Within DFT-r2SCAN, the (100) face of IrPtCu2Be4 (I4/mmm) is found to have a surface formation energy of 2.05 J/m².

The (100) face of Mg15NiSi16As32 (P2) was studied in DFT-r2SCAN, where its surface formation energy equals 0.98 J/m².